Computed values

At the HLE17 level, rhombohedral I$_5$In$_4$Na in R$\bar{3}$m (+3.6% biaxial strain in the (0001) plane, other dimensions held) shows a computed lowest direct bandgap of 2.830 eV. According to HSE06+D3(BJ), C16H4F10N4 in P-1 has a computed lowest direct bandgap of 3.429 eV. Measurements on AsGa (sphalerite, F-43m) find a band gap of 1.42 eV (298 K). At the r2SCANh level, SC16 AsGa shows a computed lowest direct bandgap of 0.203 eV. According to DD-PBE0, tetragonal AlInNa$_2$Te$_4$ in I$\bar{4}$ has a computed lowest direct bandgap of 2.639 eV. At the r2SCAN50 level, C2INO in P-1 shows a computed lowest direct bandgap of 5.628 eV. At the LDA level, C14H8Se2 in P21/c (+2% biaxial strain in the (100) plane) shows a computed lowest direct bandgap of 2.364 eV. According to PBEsol+D3(BJ), triclinic Cl$_4$GaHg in P$\bar{1}$ (at 2 GPa) has a computed lowest direct bandgap of 2.661 eV. In experiments on LiNbO3 (R3c), the smallest direct gap is 4.3 eV (single crystal, 298 K, direct transition). At the GW (G0W0 from PBEsol) level, ferroelectric LiNbO3 in R3c shows a computed lowest direct bandgap of 5.107 eV. At the BEEF-vdW level, hexagonal barium nickel trioxide in No. 186 (+2.25% biaxial strain in the (0001) plane) shows a computed lowest direct bandgap of 1.352 eV. According to HSE06, trigonal Sb$_4$Se$_7$Si in P$\bar{3}$m1 (on the lattice of SiSb4Te7) has a computed lowest direct bandgap of 0.955 eV. According to HSE06+D3, tetragonal HNaTe in P4/nmm has a computed lowest direct bandgap of 3.072 eV and a median photon energy hν for optical transitions of 6.499 eV. At the HSE06 level, trigonal Cd$_3$MgSSe$_3$ in P3m1 (-1.5% biaxial strain in the (0001) plane) shows a computed lowest direct bandgap of 1.966 eV, an energy relative to the unstrained structure of 3.518 meV/atom and a mean in-plane stress σ$_∥$ (positive = tensile) of -1.372 GPa. At the MGGAC level, monoclinic C$_4$Te$_6$ in P2$_1$/c shows a computed lowest direct bandgap of 0.742 eV. According to r2SCAN+D3(BJ), monoclinic C$_6$H$_8$N$_2$O$_2$ in P2$_1$/c has a computed lowest direct bandgap of 2.497 eV. According to vdW-DF-C09, monoclinic Al$_2$CuIS$_3$ in Cm (+4.5% uniaxial strain along [100], other dimensions held) has a computed lowest direct bandgap of 1.660 eV. At the B3PW91 level, monoclinic C$_4$H$_9$N$_5$ in C2/c (-1.5% biaxial strain in the (001) plane, other dimensions held) shows a computed lowest direct bandgap of 7.270 eV. Measurements on BeSe (F-43m) find a smallest direct gap of 5.5 eV (zincblende, direct gap at zone centre). According to DD-PBE0, zinc-blende BeSe has a computed lowest direct bandgap of 5.523 eV. At the evGW0@r2SCAN level, trigonal In$_2$MgO$_6$Sn in P$\bar{3}$m1 (on the lattice of MgGa2SnO6) shows a computed lowest direct bandgap of 2.740 eV and a median photon energy hν for optical transitions of 10.65 eV. At the DD-PBE0 level, C26H20N2O4Se4 in C2/c (on the lattice of C26H20N2O4S4) shows a computed lowest direct bandgap of 2.187 eV. According to HSE06, rhombohedral Al$_5$As$_4$In$_2$Sb$_3$ in R3m (+1.5% uniaxial strain along [0001]) has a computed lowest direct bandgap of 0.242 eV. According to AM05, rhombohedral LaMg$_2$O$_6$Ta in R$\bar{3}$ (+3% uniaxial strain along [11-20], other dimensions held) has a computed lowest direct bandgap of 4.169 eV. According to vdW-DF2, monoclinic Br$_2$C$_4$F$_6$Te in C2/c (at 3 GPa) has a computed lowest direct bandgap of 2.415 eV. At the HSE06 level, rhombohedral ordered Mg$_{0.25}$Hg$_{0.75}$Se in R3m shows a computed lowest direct bandgap of 0.377 eV. According to HSE06, orthorhombic Cd$_2$SSe$_2$Zn in Cmc2$_1$ (+2.4% uniaxial strain along [100]) has a computed lowest direct bandgap of 1.974 eV, an energy relative to the unstrained structure of 2.412 meV/atom and an applied uniaxial stress (σ > 0 for tension) of 1.322 GPa. At the QSGW level, rhombohedral BiCd$_2$GaO$_6$ in R3 shows a computed lowest direct bandgap of 2.141 eV. According to sX-LDA, rhombohedral CuK$_5$P$_2$ in R$\bar{3}$m has a computed lowest direct bandgap of 1.224 eV. According to HSE12s, MgZn2HgSe4 in I-4 has a computed lowest direct bandgap of 2.002 eV. According to B1WC, monoclinic Ca$_2$N$_3$Nb in C2/c (-3% biaxial strain in the (010) plane, other dimensions held) has a computed lowest direct bandgap of 3.450 eV. At the r2SCAN+D3(BJ) level, triclinic C$_4$H$_5$IN$_2$O in P$\bar{1}$ (at 8 GPa) shows a computed lowest direct bandgap of 3.489 eV. According to LDA, rhombohedral SeTe$_2$ in R3m (-1.2% biaxial strain in the (0001) plane) has a computed lowest direct bandgap of 0.703 eV. According to M06-HF, triclinic C$_{14}$H$_4$S$_{12}$ in P$\bar{1}$ (+3% uniaxial strain along [010], other dimensions held) (remark: doubtful: the cells may differ in a second way, such as a distortion that only some of them made, so their differences needn't come from the stated change) has a computed lowest direct bandgap of 7.143 eV. According to HSE06, orthorhombic CaZrO3 in Pnma has a computed lowest direct bandgap of 5.684 eV.